Computed values

[DFT-r2SCAN] LiZnGe in P-6m2: colour CIELAB (L*) = 76, colour CIELAB (a*) = 1, colour CIELAB (b*) = -4, colour CIELAB (C*) = 4